First-principles data

compound, case, functional, remark, result
an O vacancy near the interface of amorphous ZrO2 on amorphous SiO2, "0.6 Å into the amorphous ZrO2 from interface 2, at a site bonded to 1 Si + 2 Zr", HISS, one site in one model; the glass itself may hold the carrier; includes a wider rearrangement of the stack; not converged with the cell's size; the same calculation in HSE06 missed its lab check, transition level above valence band of amorphous ZrO2 (0/-1) 5.41 eV; transition level above valence band of amorphous ZrO2 (-1/-2) 5.71 eV
extra O atom at an interstitial site near the amorphous ZrO2/amorphous Al2O3 interface, "charge-dependent bonding (0: 2 Al + 1 O, -2: 4 Al), 5.5 Å within a-Al2O3 from interface 1", HISS, one site in one model; a metastable level in HSE06; includes a wider rearrangement of the stack; not converged with the cell's size; the same calculation in HSE06 missed its lab check, transition level above valence band of amorphous ZrO2 (0/-1) 2.41 eV